zinc-blende Ge$_{0.5}$Si$_{0.5}$ in F$\bar{4}$3m, Rh$_{Si}$ center / DD-RSH-CAM / distance from the Rh atom to its nearest neighbour, Ge (charge +1) 2.40 Å / displacement of the Rh atom from the lattice site (charge +1) 0.10 Å / distance from the Rh atom to its nearest neighbour, Ge (charge 0) 2.37 Å / displacement of the Rh atom from the lattice site (charge 0) 0.06 Å / distance from the Rh atom to its nearest neighbour, Ge (charge -1) 2.31 Å / displacement of the Rh atom from the lattice site (charge -1) 0.32 Å